Formula  System  Theory  Remark  ΔG_ads (harmonic approximation, 200 °C, 10 Pa) [eV]  ΔG_ads (harmonic approximation, 300 °C, 10 Pa) [eV]  ΔG_ads (harmonic approximation, 400 °C, 10 Pa) [eV]
cyclo[C(CH2)CHCHCHCH] ring adsorbed on Si-terminated PtSi(011) (b < a < c setting)  -  rev-vdW-DF2  this method missed its lab check on binding energies  -1.38  -1.10  -0.81
cod adsorbed on Rh(211)  cod: 1,5-cyclooctadiene  RPBE//rev-vdW-DF2  the same calculation in rev-vdW-DF2 missed its lab check on binding energies  0.42  0.71  0.99